{"formula": "NbCoCu4", "sg": "F-43m", "xc": "WC", "computed band gap [eV]": 0.00}
{"formula": "CaPbHf2O6", "sg": "#44", "case": "biaxially strained by +1% in the (100) plane", "xc": "SevenNet-0 (machine-learned potential)", "E_strain [meV per atom]": 2.555, "average in-plane normal stress (+ tensile, − compressive) [GPa]": 2.967}
{"formula": "Ag2CdZrO4", "sg": "I-4", "xc": "LAK", "remark": "doubtful: it includes the strain energy of another functional's geometry", "E_form [eV per atom]": -1.75}
{"formula": "Zr4Pt2CN", "sg": "#164", "xc": "r2SCAN+SOC", "E_form [eV per atom]": -1.11}
{"formula": "CuNiGe3O8", "sg": "#8", "case": "biaxially strained by -1.5% in the (100) plane", "xc": "HSE06 hybrid DFT", "remark": "without LO-TO splitting", "highest Γ-point phonon frequency [cm^-1]": 777}
{"formula": "WSTe", "sg": "R3m", "case": "at 0.5 GPa", "xc": "HSE06@PBE", "computed smallest direct gap [eV]": 2.002}
{"formula": "NbNiRhAl3", "sg": "#139", "xc": "DFT (PBEsol)", "polycrystalline longitudinal sound velocity [km s⁻¹]": 6.202, "polycrystalline transverse sound velocity [km s⁻¹]": 3.061, "Debye temperature (elastic) [K]": 426.5}
{"formula": "In5PAs4", "sg": "I-4m2", "case": "-1.2% biaxial strain in the (001) plane", "xc": "HSE06 hybrid DFT", "remark": "doubtful: the k-mesh, or the interpolation on it, may be too coarse", "computed smallest direct gap [eV]": 0.610}